Calculated properties

| formula | space group | case | measured | functional | remark | result |
|---|---|---|---|---|---|---|
| CsYbBr3 | Pm-3m, no. 221 | - | - | DFT-PBEsol | - | bulk modulus 26 GPa |
| La2ScAlO6 | I4/m | - | - | MACE-MPA-0+D3(BJ) (machine-learned potential) | without LO-TO splitting | highest zone-center phonon frequency 719 cm⁻¹ |
| Ba2YInAg2S2Se4 | C2/m | +0.75% uniaxial strain along [100] | - | DFT (r2SCAN) | - | mean electron effective mass 0.25 electron masses |
| MgCd2SSe2 | Imm2 | - | - | vdW-DF2 | - | elastic Debye temperature 203.5 K |
| BeHg2ZnTe4 | P-4m2 | - | - | hybrid DFT (HSE06) | - | density 6.789 g/cm³; mean distance to the nearest neighbour 2.645 Å; lattice constant a 4.367 Å; lattice constant c 12.65 Å; mean distance from the Be site to its 4 nearest neighbours 2.523 Å |
| Pd2Pt3Ni2 | I4mm | on the lattice of Co2Pt3Ni2 | - | DFT-PBEsol | - | mean distance to the nearest neighbour 2.520 Å; mean distance from the Pd site to its 12 nearest neighbours 2.651 Å |
| PdCu2Sn4 | C2/m, no. 12 | - | - | optPBE-vdW | doubtful: it includes the strain energy of another functional's geometry | formation energy -0.11 eV per atom |
| MgIn2SiN4 | I-42m, no. 121 | - | - | PET-OMat-S (machine-learned potential) | - | bulk modulus 140 GPa |
| YScAlIn3Te6 | C2, no. 5 | ordering with C2 symmetry, 47% of pairs unlike | - | PET-OMat-S (machine-learned potential) | - | volume 32.8 Å³ per atom |
| Ag3InAl2Se6 | I212121 | - | - | MACE-MPA-0 (machine-learned potential) | - | volume 26.6 Å³ per atom |
| Cu3GeTe4 | I-42m, no. 121 | - | - | PET-OMat-S (machine-learned potential) | - | volume 26.8 Å³ per atom |
| Ge2PbCl7F | Cm, no. 8 | - | - | r²SCAN+rVV10 | - | volume 28.0 Å³ per atom |
| SrRh2O6 | P-31m, no. 162 | - | - | SCAN | doubtful: it includes the strain energy of another functional's geometry | formation energy -1.42 eV per atom |
| Cd8Cu | C2/m, no. 12 | - | - | MS-B86bl | - | density of states within about 0.2 eV of the Fermi level 0.260 states/eV per atom |
| TiNi4Al5 | P4/mmm | -1% biaxial strain in the (001) plane | - | TPSS | - | density of states within about 0.2 eV of the Fermi level 0.499 states/eV per atom; energy relative to the unstrained cell 1.925 meV/atom; mean in-plane stress, positive in tension -2.107 GPa |
| MgLa2SiO6 | R-3, no. 148 | - | - | GW (G₀W₀@HSE06) | - | theoretical smallest direct gap 6.243 eV |
| CrRh | Pm-3m, no. 221 | - | - | WC | doubtful: it includes the strain energy of another functional's geometry | formation energy 0.15 eV per atom |
| CuAu-ordered copper indium disulfide | P-4m2, no. 115 | +1% uniaxial deformation along [110], cell otherwise fixed | unstrained CuInS2 (chalcopyrite, I-42d): refractive index = 2.6 | DFT (r2SCAN) | - | onset of strong absorption (10 per μm) 1.886 eV; reflectance at 589 nm 25.78 %; refractive index at 589 nm 2.869; extinction coefficient at 589 nm 0.702; refractive index at 193 nm 2.042; extinction coefficient at 193 nm 1.925 |
| PtPd2Te3Se3 | P3m1, no. 156 | - | - | MACE-MPA-0 (machine-learned potential) | - | lowest optical phonon at the zone centre (negative if imaginary) 23.68 cm⁻¹ |
| Cs2KVBr6 | Fm-3m | on the lattice of Cs2KVCl6 | - | TM | - | net magnetic moment 0.20 μB per atom |
| CuZnGaSe3 | P1, no. 1 | ordering with Cm symmetry, 71% of pairs unlike | - | PET-OMat-S (machine-learned potential) | - | volume 23.0 Å³ per atom |
| GdCoGe3 | Pmn2_1, no. 31 | - | - | LDA+U | doubtful: it includes the strain energy of another functional's geometry | energy relative to the I4mm structure 36.92 meV/atom |
| RbCrSe2O8 | P-3, no. 147 | cell parameters taken from RbCrS2O8 | - | PBEsol+DMFT | - | largest lasting moment of a d shell in the paramagnet 2.914 μB; largest instantaneous moment of a d shell 3.058 μB |
| Nb2Co3Si Laves phase | - | - | - | HSE12s | - | density of states within about 0.4 eV of the Fermi level 0.595 states/eV per atom |